- Pmn21-HfO2 (polar orthorhombic) as a freestanding (011) slab 5 cation layers thick, indexed on a 3.4 × 5.1 × 3.8 Å cell, 1×2 cell, with 1 × (O²⁻ added on the positive face and O²⁻ taken off on the negative face) per 87 Å² cell: one-shot HSE06 on r2SCAN+rVV10 orbitals and geometries (remark: not checked against measurements) parent-crystal ΔE vs. bulk monoclinic (P21/c) 136.2 meV per cation
- freestanding (112)-oriented tetragonal Hf0.5Zr0.5O2 (P42/nmc) thin film with a thickness of 8 cation layers, indexed on a 3.6 × 3.6 × 5.2 Å cell, Hf and Zr in alternate planes, with 1 × (3 O replaced by 2 N) on each face per 37 Å² cell: PBEsol on r2SCAN+rVV10 geometries (remark: not checked against measurements) parent-crystal ΔE vs. bulk monoclinic (P21/c) 106.6 meV per cation
- a free-standing (111) film of 2 cation layers cut from non-polar orthorhombic (Pbcn) ZrO2, indexed on a 5.0 × 5.6 × 5.2 Å cell, bare: one-shot HSE06 on r2SCAN+rVV10 orbitals and geometries (remark: not checked against measurements) parent-crystal ΔE vs. bulk monoclinic (P21/c) 108.6 meV per cation